Simulation summary

WSe2 with 10^20.65 niobium dopant atoms per cubic centimetre, synthesized at 1100 °C with the anion share set to 0.52 / HSE06 defect energies with mass action (remark: an upper limit) / log10 of the compensating charge concentration in cm⁻³: 12
3C-BN (17 µm thick, doping 2e15 cm⁻³) / Band-to-band tunnelling model with HSE06 gap and PBE momentum matrix elements (remark: an upper limit) / log10 of the tunneling current at the breakdown voltage: -20 A/cm²
YRu2Si2 [I4/mmm] / GGA-PBE / volume: 16.8 Å^3/atom
thorium gold arsenide (ThAuAs) [Pnma], (102) slab / r2SCAN+rVV10 / work function Φ: 3.98 eV
Zr-doped Ir Σ5(310) grain boundary / our DFT code (PBE) / solute segregation energy: -1.79 eV per solute / embrittling potency: -0.915 eV per solute / E_seg (weakest-bound solute): -1.79 eV / grain boundary expansion: 1.09 Å
Si: the Si(001) surface with 1 As, 1 P and 4 H added, structure db1833 / our DFT code (PBEsol) / E_rel (start = 0): -2.39 eV
ZrOs2 [P63/mmc] / GGA-PBE / ρ_calc: 15.40 g/cc / formation energy ΔEcp relative to the most competing phases: -27 meV/atom / cohesive energy of the solid: 8.06 eV atom⁻¹ / Fermi-level density of states: 0.85 per eV per atom
spinel HgAl2S4 / HSE / theoretical E_gap: 2.37 eV
N2 Nb1 O2 Ta1 [P-1] / DD-r2SCANH with spin-orbit coupling / offset of the lowest direct gap above the band gap computed with DD-r²SCANH: 0.21 eV
IrTaO4 [P2/c] / r²SCAN / total magnetic moment per atom: 0.00 μB/atom
Ra2ScGaO5 [P-6m2] / r²SCAN / formation enthalpy: -2.93 eV atom⁻¹
intermetallic PtCu (001) [P4/mmm] / GGA-PBE / surface energy per unit area: 1.75 J/m²
lead zinc fluoride (Pb8Zn3F22) [P21/c] / r²SCAN / ρ_calc: 7.74 g/cc / formation energy ΔEcp relative to the most competing phases: 3 meV/atom / cohesive energy of the solid: 3.97 eV atom⁻¹
Hg2 P2 Se6 (001) [C2/c] / r2SCAN+rVV10 / semilocal EA: 4.46 eV / semilocal IP: 5.91 eV
intermetallic KAg2 [P63/mmc] / r²SCAN / formation enthalpy: 0.01 eV atom⁻¹
barium tin hydride (BaSn2H) [P3m1], (10-11) slab / r2SCAN+rVV10 / surface energy per unit area: 0.43 J/m²
manganese copper arsenide (Mn4Cu3As4) [Pm] / r²SCAN / formation enthalpy: -0.27 eV atom⁻¹
strontium manganese iron oxide (Sr2MnFeO6) [Fm-3m] / r²SCAN / volume: 11.2 Å^3/atom
half-Heusler yttrium palladium bismuthide (100) / r²SCAN / surface energy per unit area: 1.03 J/m²
VO3 (threefold site) adjacent to Ta and La in HfO2 with Δμ(O) = −1 eV / HSE / thermal trap depth of the first electron: 2.09 eV / optical ionization energy of the first trapped electron: 3.42 eV / effective correlation energy U: 0.280 eV / Eb: 1.17 eV
intermetallic ErZrOs2 [P4/mmm] / r²SCAN (remark: 4f moments left out) / total magnetic moment per atom: 0.00 μB/atom
gallium aluminum sulfide (GaAlS3) [P-3m1] / r2SCAN+D4 / volume: 20.2 Å^3/atom
dimer-reconstructed HO–Si(NH)–S–Si–SH surface (strain: +2%) / GGA-PBE / energy cost of strain and steric crowding: 1.15 eV per dimer
VV⁰ defect in cubic SiC at a strain of (+2, +2, +1.5)% / ΔSCF r2SCAN with Berry-phase dipoles / Stark difference dipole along z: -2.09 D
intermetallic BaPt2 [P6/mmm] / GGA-PBE / formation energy ΔEcp relative to the most competing phases: 21 meV/atom
WS2 with 10^20.46 niobium dopant atoms per cubic centimetre, synthesized at 1100 °C with the anion share set to 0.92 / VASP (PBEsol with hybrid band edges) (remark: an upper limit) / log10 of the compensating charge concentration in cm⁻³: 12
La2Ni5C3 [P4/mbm] / r²SCAN / ρ_calc: 7.32 g/cc / formation energy ΔEcp relative to the most competing phases: -45 meV/atom / cohesive energy of the solid: 5.72 eV atom⁻¹ / Fermi-level density of states: 0.23 per eV per atom
As1 Cd1 S3 Tl1 [C2/m] / r2SCAN+rVV10 / ρ_calc: 5.46 g/cc / formation energy ΔEcp relative to the most competing phases: 10 meV/atom / cohesive energy of the solid: 3.13 eV atom⁻¹
Cu(111) at −1% strain, 165 °C, 100 Pa / RPBE (remark: counted from water less hydrogen) / ΔE_O: 1.10 eV
lanthanum iridium zinc arsenide (LaIrZnAs2) [P4/nmm], (100) slab / learned potential, on a structure that it relaxed and DFT didn't / C adsorption energy from a machine-learned potential (structure relaxed with the same potential): 3.15 eV
cesium potassium zirconium oxide (CsKZrO3) [C2/m] / r2SCAN+rVV10 / formation enthalpy: -2.66 eV atom⁻¹
potassium cobalt iridium sulfide (K2CoIrS4) [P2/m] / r2SCAN+rVV10 / theoretical E_gap: 0.84 eV